When Ti on Mo's site beside a vacancy of Te in free-standing monolayer 2H-MoTe2 is calculated with rev-vdW-DF2 (remark: not checked against measurements), the pairing energy for neutral pair from neutral constituents (energy cost of separating the pair) is 0.38 eV.
When Zr-Si divacancy in Zr2Si (space group I4/mcm) is calculated with r²SCAN (remark: not checked against measurements; its lowest form is 2 × Si vacancy plus Si on Zr's site; uses lower magnetic states in which it wasn't relaxed), the pairing energy for 2 × Si vacancy and Si on Zr's site (energy cost of separating the pair) is 1.79 eV.